Calculated properties

formula  space group  method  calculated direct band gap [eV]
Sr₂Y₃N₃H₄  I4/mmm  HSE06  1.39